Simulation summary

amorphous phase of InGaZnO4 (3 K/ps quench), In atom (bonded to 6 O; to 5 O without the defect; 3.60 Å from the defect) at interstitial H (charge -1; as a hydroxyl; nearest metals Zn at 2.5 Å, Zn at 2.6 Å, Ga at 2.7 Å, Zn at 2.8 Å and Ga at 3.2 Å) by r2SCAN meta-GGA (remark: not checked against measurements; a learned potential made the glass; metals trap two of the electrons, and in HSE06 such forms are almost never as stable as charge +1; includes a lasting rearrangement of the glass; without the cell's charged background, about 0.2 eV higher per unit of positive charge; with the core hole its sign may differ) => initial-state In 1s binding-energy shift (relative to its element's mean in the defect-free film) 0.17 eV, initial-state In 1s binding-energy shift (relative to the same atom without the defect) 0.10 eV